DFT results

## Ba5SrLu4O10Te2 (I4mm)
DFT (PBEsol) results
formation energy referenced to the P4/mmm phases of Sr3Lu2O5Te and Ba3Lu2O5Te: -7.774 meV atom⁻¹